r2SCAN on HSE06 geometries gives the C_{i} defect in zincblende SiC (3C polytype, charge +1, spin 1/2, about D2 symmetry, nucleus: C with 4 Si at 1.86 to 1.89 Å, 5.76 Å from the atom with the most spin, mean of 4 alike) (remark: in a test radical the isotropic part was over 25% off the all-electron value) an isotropic ¹³C hyperfine coupling a of 4.32 MHz and an axial ¹³C hyperfine coupling b (A∥ = a + 2b) of 0.43 MHz.